DFT results

With r2SCAN+rVV10, we obtain for the etch step *GaBr2 + Br2(g) → *GaBr2-Br + Br (on 1 As), where Br is shared with In (Br2 splitting its Br-Br bond; once the site has reacted with 2 Br2) on bare In0.5Ga0.5As(110) (1.46 nm² cell) (remark: the alloy is an ordered stand-in; the reference surface relaxed to a lower form; the saddle covers only a later part of the step) a r(Ga-Br) at the TS, bond formed of 3.10 Å, a Br···Br separation in the transition state, a bond that is broken of 3.59 Å and a lower bound on ν‡, the imaginary frequency at the saddle point of 81 cm⁻¹.